Computed values

We ran ωB97M-V without VV10//ωB97X-D3(BJ) on gaseous MoCp(CO)2(NO) (name: dicarbonyl(cyclopentadienyl)(nitrosyl)molybdenum) and found that its dipole moment is 3.66 D.